Computed values

gas-phase ion-pair formation e⁻ + Hf(MeCp)2Me(OMe) → Hf(MeCp)2(OMe)⁺ + CH3⁻ + e⁻ by r²SCAN-D4//ωB97X-D3(BJ) (remark: not checked against measurements) → 0 K thermochemical threshold energy 8.06 eV
the gas-phase dissociative ionization e⁻ + InMe2Et → InMe2 + C2H5⁺ + 2 e⁻ by r²SCAN-D4//ωB97X-D3(BJ) (remark: not checked against measurements) → 0 K thermochemical threshold energy 10.45 eV
gas-phase ion-pair formation e⁻ + TeH(tBu) → Te(tBu)⁺ + H⁻ + e⁻ by PBE0-D3(BJ)//ωB97X-D3(BJ) (remark: not checked against measurements) → 0 K thermochemical threshold energy 9.97 eV
gas-phase reaction e + GeH₂Cl → GeHCl + H⁺ + 2e by r²SCAN-D4//ωB97X-D3(BJ) (remark: not checked against measurements) → 0 K thermochemical threshold energy 15.65 eV
the gas-phase ion-pair formation e⁻ + BMe(OiPr) → BMe⁺ + OiPr⁻ + e⁻ by PBE0-D3(BJ)//ωB97X-D3(BJ) (remark: not checked against measurements) → 0 K thermochemical threshold energy 11.80 eV
gas-phase ion-pair dissociation e⁻ + AlF₃(C₂H₄) → AlF₂(C₂H₄)⁺ + F⁻ + e⁻ by PBE0-D3(BJ)//ωB97X-D3(BJ) (remark: not checked against measurements) → 0 K thermochemical threshold energy 10.25 eV
gas-phase reaction e + PtO₃ → PtO₂ + O⁺ + 2e by ωB97M-V//ωB97X-D3(BJ) (remark: not checked against measurements; unsure, as CCSD(T) disagrees) → 0 K thermochemical threshold energy 16.13 eV
gas-phase dissociative ionization e⁻ + IrCp(C2H4)2 → IrCp(C2H4) + C2H4⁺ + 2 e⁻ by r²SCAN-D4//ωB97X-D3(BJ) (remark: not checked against measurements) → 0 K thermochemical threshold energy 12.38 eV
dissociative attachment process e + MoCl₄ → Cl⁻ + MoCl₃ in the gas phase by r²SCAN-D4//ωB97X-D3(BJ) (remark: not checked against measurements) → 0 K thermochemical threshold energy 0.08 eV
gas-phase DEA pathway from MoO₂(OH) to the fragment anion OH⁻ and its neutral counterpart MoO₂ by B2GP-PLYP-D3(BJ)//ωB97X-D3(BJ) (remark: not checked against measurements) → 0 K thermochemical threshold energy 3.17 eV
gas-phase dissociative ionization e⁻ + InPhCl2 → InPhCl + Cl⁺ + 2 e⁻ by PBE0-D3(BJ)//ωB97X-D3(BJ) (remark: not checked against measurements) → 0 K thermochemical threshold energy 16.87 eV
dissociative electron attachment to gas-phase MnH(CO) producing MnH⁻ and CO by r²SCAN-D4//ωB97X-D3(BJ) (remark: not checked against measurements) → 0 K thermochemical threshold energy 0.41 eV